Calculated properties

crystal; space group; system; method; remark; isotropic part of the ¹⁷O hyperfine tensor [MHz]; ¹⁷O axial hyperfine parameter b with A∥ = a + 2b [MHz]; e²qQ/h for ¹⁷O [MHz]; local spin population from Voronoi analysis [electrons]
α-quartz silicon(IV) oxide; P3₂21, no. 154; Ge–Ge complex (Ge_Si–Ge_Si), charge -1, spin 1/2, about C1 symmetry, nucleus: O with 1 Si at 1.59 Å and 1 Ge at 1.85 Å, 1.85 Å from the atom with the most spin; PBEsol on HSE06 geometries; this charge is never the stable one; -123; -23.9; -4.53; 0.157